Crystal & Space group & Functional & Remark & Energy of mixing from NaS and LiS in the P-62m structure [meV/atom] \\
\hline
Li5NaS6 & No. 38 & DFT (PBEsol) & doubtful: the cell and its end members may not have kept one structure & 18.74 \\